Crystal & Space group & System & Functional & Remark & CBM depth below vacuum [eV] \\
\hline
As & Cmce & sheet, 1 layer & PBEsol+D3(BJ) & - & 3.89 \\
GaAlTe2 & P3m1, No. 156 & sheet, 1 layer & PBE+D3(BJ) & doubtful & 3.23 \\